First-principles data

crystal & space group & system & method & remark & formation energy per atom [eV per atom] \\
\hline
NbFe$_2$Co$_8$ & C2/m & - & PET-OMat-S (machine-learned potential) & - & 0.0 \\
Nb2Re2S5Te3 & P3m1 & - & r2SCAN+D3(BJ) & - & -0.6 \\
BaIr2B2 & I4/mmm & - & MS-PBEl & - & -0.4 \\
SrMg$_2$Ag$_4$ & I4/mmm & - & DFT-PBEsol & - & -0.2 \\
Zr$_3$NO & R$\bar{3}$ & - & DFT (r2SCAN) & - & -2.0 \\
Pt$_5$Ga$_3$ & Pbam & - & DFT-PBEsol & - & -0.6 \\
TaNbAs2 & Imm2 & - & vdW-DF2 & - & -0.3 \\
TiCu$_4$Cd & F$\bar{4}$3m & - & RPA@r2SCAN & - & -0.1 \\
BaSrTe$_2$O$_8$ & P$\bar{3}$m1 & - & DFT (r2SCAN) & - & -1.8 \\
Y$_4$CoPtPd & P2/m & - & GAM & - & -0.3 \\
RhLi$_7$ & Fm$\bar{3}$m & - & DFT-PBEsol & - & 0.0 \\
SrLa$_2$Se$_2$F$_4$ & I4/mmm & - & DFT (r2SCAN) & - & -3.7 \\
Zn$_2$SnAs$_3$ & Cm & ordered, space group Cm & N12 & doubtful: it includes the strain energy of another functional's geometry & -0.1 \\
C5H5FBrN & P21/m & - & DFT (LDA) & doubtful: it includes the strain energy of another functional's geometry & -0.3 \\
Sc5PdZn4 & P4/mmm & - & PET-OMAD-S (machine-learned potential) & - & -0.5 \\
RuIr & Pmma & - & DFT (r2SCAN) & - & -0.1 \\
WPdTe3Se & P3m1 & - & vdW-DF3-opt2 & - & 0.0 \\
Sn$_3$Ge$_{12}$Si & R3m & - & DFT (r2SCAN) & - & 0.1 \\
Ca$_2$Zn$_4$AlGa$_3$ & C222 & - & DFT (LDA) & - & -0.4 \\
Hf$_4$Se$_7$Te & P3m1 & - & r2SCAN+D3(BJ) & - & -1.5 \\
RhCu$_7$ & P$\bar{6}$m2 & - & revTPSS & doubtful: it includes the strain energy of another functional's geometry & 0.3 \\
TaNbS$_4$ & P2/m & - & DFT (LDA) & - & -1.2 \\
Sn$_3$SSe$_3$Te$_2$ & P3m1 & ordered, space group P3m1, 12% unlike pairs & PET-MAD-S 1.6 (machine-learned potential) & doubtful: it includes the strain energy of another functional's geometry & -0.3 \\
cubic sodium tetraselenoantimonate & - & - & PBEsol+D3(BJ) & - & -0.7 \\